YMn3O5 (space group R3m) by DFT-HSE06 -> theoretical band gap 1.82 eV
Ca2TiReO6 (space group P21/c) by DFT-HSE06 -> theoretical band gap 1.40 eV
hexagonal rubidium hexafluorogermanate (space group P63mc) by DD-RSH-CAM with spin-orbit coupling -> theoretical band gap 13.51 eV
AgCuF4 (space group P21) by DFT-HSE06 -> theoretical band gap 2.59 eV
Ba3MnIr3O14 (space group Cm) by DFT-r2SCAN -> theoretical band gap 0.00 eV
Li2FeP4O12 (space group Pc) by DFT-HSE06 -> theoretical band gap 4.56 eV
ordered Sn0.7Ge0.3 (space group C2/m) by DFT-r2SCAN -> theoretical band gap 0.00 eV
Cs4WS5 (space group P21) by DFT-HSE06 -> theoretical band gap 1.41 eV
L21 Fe2TiGe by DFT-r2SCAN -> theoretical band gap 0.51 eV
Ag2CuO(SeO3) (space group P21/m) by r2SCAN+rVV10 -> theoretical band gap 1.02 eV
FeRhAl2 (space group P4/mmm) by DFT-PBEsol -> theoretical band gap 0.00 eV
Cu2ZnSnO4 (space group Cmcm) by r2SCAN+rVV10 -> theoretical band gap 0.00 eV
CsSc3In3(NO2)F20 (space group P-1) by DFT-HSE06 -> theoretical band gap 5.47 eV
Cu2CoSe3 (space group P-3m1) by r2SCAN+rVV10 -> theoretical band gap 0.00 eV
Cs2RuH8 (space group C2/c) by DFT-HSE06 -> theoretical band gap 4.25 eV
MgMn7H6 (space group Fm-3m) by DFT-r2SCAN -> theoretical band gap 0.00 eV
Ba2MgIrO6 (space group Fm-3m) by DFT-HSE06 -> theoretical band gap 1.66 eV
Sc2Br3 (space group C2/m) by DFT-HSE06 -> theoretical band gap 1.09 eV
AlAsO4 (space group C2221) by DFT-HSE06 -> theoretical band gap 6.28 eV
Nb2OTe2 (space group C2/m) by r2SCAN+rVV10 -> theoretical band gap 0.00 eV
SrZnNiO3 (space group Pmmn) by r2SCAN+U -> theoretical band gap 2.55 eV
NbCr2P2 (space group P-3) by DFT-r2SCAN -> theoretical band gap 0.00 eV
HfGeTe3 (space group Pnma) by DFT-HSE06 -> theoretical band gap 0.56 eV
Sr2ZrSe4 (space group Pbcn) by DFT-r2SCAN -> theoretical band gap 1.29 eV